Simulation summary

Formula, Symmetry, System, Method, Remark, Result
nickel disilicide, Fm3̄m, Ti_Ni, RPBE + defect scattering theory, not checked against measurements; the real crystal may never be dilute in its defects, dilute-limit defect resistivity per at.% 23.6 μΩ cm per at.%
gaseous ZnMe2(NCMe), -, name: (acetonitrile)dimethylzinc, ωB97M-V without VV10//ωB97X-D3(BJ), not checked against measurements, orientationally averaged static electronic polarizability 12.6 Å³
"one Ga atom on free-standing monolayer 1T-SnS2 with two S vacancies, one in each face and as close as they can be", -, -, RPBE on r2SCAN+rVV10 geometries, not checked against measurements; may not be converged, through-plane migration barrier across the sheet from the landing site 1.12 eV
"CH₂NH₂–NiSi(010) adsorption system (nickel/silicon surface termination, Miller indices in the b < a < c setting)", -, -, rev-vdW-DF2, this method missed its lab check, "formation energy (gas-phase references: CH₄, NH₃, H₂) -0.34 eV"
"TiN(111) covered by a complete O layer continuing the N sublattice, with H on one third of the O atoms", -, "reaction O-H* + Ru(EtCp)(NC4H4) → O-Ru(EtCp)* + pyrrole (Ru(EtCp)(NC4H4) = (ethylcyclopentadienyl)(pyrrolyl)ruthenium), 0.93 nm² cell", r2SCAN+rVV10, this method missed its lab check on barriers; a higher saddle may lie on the way; an unconfirmed saddle, activation energy from the adsorbed state 1.55 eV; transition-state energy relative to the separated reactants 0.20 eV
molybdenum disilicide, I4/mmm, Co_Mo, RPBE, not checked against measurements; it's magnetic in only some functionals, "formation energy relative to the most stable Co site in the extreme Mo-rich limit, where a native defect has zero formation energy 3.20 eV; formation energy relative to the most stable Co site in the extreme Si-rich limit, where a native defect has zero formation energy 0.00 eV; formation energy above that of the most favorable Co site, for chemical potentials at the middle of their allowed range 0.00 eV"
reaction 3 Al(CH3)3(g) + 1/2 [ScCl3]2(g) → Al3Sc(s) + 3 C2H6(g) + 3 CH3Cl(g), -, -, rev-vdW-DF2, "this method missed its lab check, putting depositions too far uphill", electronic energy of reaction 2.06 eV; ΔG at 200 °C with each gas at 1 bar 1.91 eV; ΔG at 300 °C with each gas at 1 bar 1.82 eV; ΔG at 400 °C with each gas at 1 bar 1.75 eV
interstitial oxygen in amorphous indium gallium zinc oxide (In:Ga:Zn = 3:1:1), -, "at a site where it rests at charge 0 as a peroxide ion, with O bonded to Zn at 1.96 Å, In at 2.22 Å, In at 2.26 Å, and O bonded to Ga at 2.03 Å, Zn at 2.05 Å, In at 2.59 Å, Fermi level at the conduction band minimum, against ½O2", r2SCAN, "a learned potential made the glass; not checked against measurements, and a related check on crystals missed; one site in one model", formation energy of the defect in the 0 charge state 0.82 eV; formation energy of the defect in the -2 charge state -0.56 eV